Q: What does ωB97M-V//ωB97X-D3(BJ) give for the gas-phase dissociation BHMe⁺ → BMe + H⁺ (remark: not checked against measurements)?
A: The dissociation energy at 0 K is 9.66 eV.

Task: estimate the ωB97M-V//ωB97X-D3(BJ) result for gaseous IrCl(CO) (name: carbonylchloroiridium) (remark: the singlet is spin-contaminated, so the true gap is probably about twice this).
Answer: electronic energy of the singlet relative to the triplet 0.23 eV

Task: estimate the r²SCAN result for Al2O3 [R-3c] (corundum-type structure, in shear on (01-12) along [0-111], other stresses relaxed).
Answer: strain energy (at 18.4% shear strain) 167.9 meV/atom, strain energy (at 18.8% shear strain) 175.1 meV/atom, strain energy (at 19.2% shear strain) 180.4 meV/atom and strain energy (at 21% shear strain) 193.1 meV/atom

Q: What does ωB97M-V/C-PCM//B3LYP-D4 give for the aqueous cleavage of the Si-O bond of Si(OH)2(O⁻)-OSiH3 (a cluster model of SiO2 in an alkali) by water (helped by H3PO4) (3 further explicit waters, etchant at 1 mol/L, associative path) (remark: this method missed its lab check)?
A: The Gibbs energy barrier at 25 °C (largest rise from the reactants or any minimum reached first) is 60.0 kJ/mol and the log10 of the Eyring rate per bond in s⁻¹ (25 °C, 1 mol/L of etchant) is 2.3.

Task: estimate the r²SCAN result for an O atom (bonded to 1 Ga and 2 Zn; 3.35 Å from the defect) at interstitial H (charge -1; as a hydroxyl; nearest metals Zn at 2.5 Å, Zn at 2.7 Å, Zn at 2.8 Å, Ga at 2.9 Å and Ga at 3.0 Å) in amorphous Ga-Zn mixed oxide with a molar Ga-to-Zn ratio of 1:2 (remark: not checked against measurements; a learned potential made the glass; it may ionize in a larger cell; metals trap two of the electrons, and in HSE06 such forms are almost never as stable as charge +1; without the cell's charged background, about 0.2 eV higher per unit of positive charge; with the core hole its sign may differ).
Answer: initial-state O 1s binding-energy shift (relative to its element's mean in the defect-free film) -0.28 eV and initial-state O 1s binding-energy shift (relative to the same atom without the defect) -0.01 eV

Q: What does transition-state theory on HSE06-D3(BJ)//r2SCAN+rVV10 give for thiophene adsorbed on methylated amorphous SiO2 as a model for SiOCH, with 2.8 Si–CH3 nm⁻² and 1.4 OH nm⁻² (1.45 nm² cell) (remark: not checked against measurements; one patch of a glass that a learned potential made; the slab may have a lower form)?
A: The Arrhenius activation energy of molecular desorption (250 °C) is 0.57 eV, the log10 of the rate constant of molecular desorption in s⁻¹ (150 °C) is 9.0, the log10 of the rate constant of molecular desorption in s⁻¹ (250 °C) is 10.3, the log10 of the rate constant of molecular desorption in s⁻¹ (350 °C) is 11.2 and the log10 of the rate constant of molecular desorption in s⁻¹ (450 °C) is 11.8.

Q: What does ωB97M-V//ωB97X-D3(BJ) give for dissociative electron attachment to gas-phase RuFCl yielding Cl⁻ and RuF (remark: not checked against measurements)?
A: The thermochemical threshold energy at 0 K is 0.52 eV.

Task: estimate the r2SCAN+rVV10 result for adsorbed aniline on the bare (110) surface of molybdenum (coverage 0.89 per nm², intact).
Answer: deformation energy of the surface 0.28 eV, deformation energy of the adsorbate 1.61 eV, interaction energy of the deformed adsorbate and surface -5.37 eV and nonlocal dispersion term of the adsorption energy -0.77 eV